First-principles data

At the ωB97X-D3(BJ) level, gaseous Ru(C4H6)(CO)2⁻ (doublet, anion of: (butadiene)dicarbonylruthenium) shows a shortest Ru-C distance (center to ligand) of 1.868 Å, a longest Ru-C distance (center to ligand) of 2.219 Å, a C-Ru-C angle of 96 degrees, a smallest C-Ru-C4H6 angle of 126 degrees and a largest C-Ru-C4H6 angle of 130 degrees.
According to ωB97X-D3(BJ), gaseous Ru(C4H6)(CO)2 (name: (butadiene)dicarbonylruthenium) has a shortest Ru-C distance (center to ligand) of 1.892 Å, a longest Ru-C distance (center to ligand) of 2.209 Å, a C-Ru-C angle of 96 degrees, a smallest C-Ru-C4H6 angle of 124 degrees and a largest C-Ru-C4H6 angle of 125 degrees.
At the ωB97X-D3(BJ) level, gaseous Ru(CO)3(PH3) (name: tricarbonyl(phosphine)ruthenium) shows a shortest Ru-C distance (center to ligand) of 1.898 Å, a longest Ru-C distance (center to ligand) of 1.907 Å, a Ru-P distance of 2.329 Å, a smallest C-Ru-C angle of 91 degrees, a largest C-Ru-C angle of 139 degrees and a smallest C-Ru-P angle of 90 degrees.
At the PBE0-D3(BJ) level, gaseous Ru(cod)(CO)3 (cod: 1,5-cyclooctadiene) shows a shortest Ru-C distance (centre to ligand) of 1.875 Å, a longest Ru-C distance (centre to ligand) of 2.321 Å, an intrinsic atomic orbital charge on the central Ru of 0.61 e and a Bader charge on the central Ru of 0.71 e.
At the ωB97X-D3(BJ) level, gaseous Ru(C6H6)(C4H6)⁺ (doublet, cation of: (benzene)(butadiene)ruthenium) shows a shortest Ru-C distance (center to ligand) of 2.150 Å, a longest Ru-C distance (center to ligand) of 2.301 Å and a C4H6-Ru-C6H6 angle of 163 degrees.
According to ωB97X-D3(BJ), gaseous Ru(allyl)2(CO)2⁻ (doublet, rearranged, anion of: bis(allyl)dicarbonylruthenium) has a shortest Ru-C distance of 1.857 Å.
According to ωB97X-D3(BJ), gaseous Ru(CO)4(PF3)⁻ (doublet, anion of: tetracarbonyl(trifluorophosphine)ruthenium) has a shortest Ru-C distance (center to ligand) of 1.907 Å, a longest Ru-C distance (center to ligand) of 2.186 Å, a Ru-P distance of 2.199 Å, a smallest C-Ru-C angle of 85 degrees, a largest C-Ru-C angle of 180 degrees and a smallest C-Ru-P angle of 87 degrees.
According to ωB97X-D3(BJ), gaseous RuCpMe(CO)2 (name: dicarbonyl(cyclopentadienyl)(methyl)ruthenium) has a shortest Ru-C distance (center to ligand) of 1.864 Å, a longest Ru-C distance (center to ligand) of 2.258 Å, a smallest C-Ru-C angle of 87 degrees, a largest C-Ru-C angle of 92 degrees, a smallest C-Ru-Cp angle of 119 degrees and a largest C-Ru-Cp angle of 129 degrees.
According to ωB97X-D3(BJ), gaseous Ru(CO)2(NH3)⁺ (doublet, cation of: amminedicarbonylruthenium) has a shortest Ru-C distance (center to ligand) of 1.845 Å, a longest Ru-C distance (center to ligand) of 1.918 Å, a Ru-N distance of 2.178 Å, a C-Ru-C angle of 88 degrees, a smallest C-Ru-N angle of 96 degrees and a largest C-Ru-N angle of 177 degrees.
At the PBE0-D3(BJ) level, gaseous Ru(EtCp)Me(CO)2 shows a shortest Ru-C distance (centre to ligand) of 1.854 Å, a longest Ru-C distance (centre to ligand) of 2.300 Å, an intrinsic atomic orbital charge on the central Ru of 0.65 e and a Bader charge on the central Ru of 0.78 e.
At the PBE0-D3(BJ) level, gaseous Ru(MeCp)2 shows a shortest Ru-C distance (centre to ligand) of 2.168 Å, a longest Ru-C distance (centre to ligand) of 2.175 Å, an intrinsic atomic orbital charge on the central Ru of 0.57 e and a Bader charge on the central Ru of 0.61 e.
At the ωB97X-D3(BJ) level, gaseous RuCpEt (name: (cyclopentadienyl)(ethyl)ruthenium) shows a shortest Ru-C distance (center to ligand) of 2.048 Å, a longest Ru-C distance (center to ligand) of 2.220 Å and a C-Ru-Cp angle of 140 degrees.